First-principles data

1. ordered W0.25Mo0.75S2 (Pmm2), +3% biaxial strain in the (010) plane: HSE06@PBE calculated minimum direct band gap 1.720 eV
2. RbAgO (I4/mmm), -1.5% biaxial strain in the (100) plane, other dimensions held: r²SCAN mean nearest-neighbor separation 2.298 Å, shortest O–neighbor distance in the first coordination shell 2.046 Å, largest O–ligand distance in the first coordination shell 2.047 Å